crystal & symmetry & system & functional & remark & result \\
\hline
Fe2IrPd & #166 & - & r2SCAN meta-GGA & - & shear modulus 96 GPa; Young's modulus 250 GPa \\
Mo2MnGa & Fm-3m & - & DFT (PBEsol) & - & formation energy 0.16 eV per atom \\
Nb2F & #12 & without spin polarization & r2SCAN meta-GGA & - & density 7.28 g/cm³; cohesive energy 5.93 eV/atom; states at Fermi level 0.548 per eV per atom \\
NiPd6Te & #225 & - & DFT (PBEsol) & the magnetic order is undecided & largest atomic moment 0.56 μB; magnetisation 0.08 T; size of the spin polarisation at Fermi level 37 %; lead of parallel spins over the best other order 3 meV per magnetic atom \\
W2O5Br2 & #12 & - & r2SCANh & - & net magnetic moment 0.00 μB per atom \\
CrFe3As3 & #12 & - & r2SCAN+rVV10 & the magnetic order is undecided & net magnetic moment 0.10 μB per atom \\
Na4WSe4S & P21 & - & r2SCAN meta-GGA & - & net magnetic moment 0.00 μB per atom \\
HgSbSe & #166 & - & r2SCAN+rVV10 & - & density 7.03 g/cm³; energy above competing phases 148 meV/atom; cohesive energy 2.10 eV/atom; states at Fermi level 0.01 per eV per atom \\
Ag2TeO2 & P21 & - & r2SCAN+rVV10 & - & formation energy -0.62 eV per atom \\
NbVO4F2 & #1 & - & r2SCAN+rVV10 & - & energy above competing phases 12 meV/atom \\
CuGa2 & #225 & - & r2SCAN meta-GGA & - & formation energy -0.10 eV per atom \\
BeB2C2 & #6 & - & r2SCAN meta-GGA & - & volume 7.9 Å³ per atom \\